Calculated properties

Within r2SCAN, InAsO4·H2O (space group P-1, triclinic) is found to have a theoretical VBM–CBM gap of 3.11 eV.
Within r2SCANh, Ruddlesden–Popper Sr3V2O7 is found to have a theoretical VBM–CBM gap of 1.20 eV.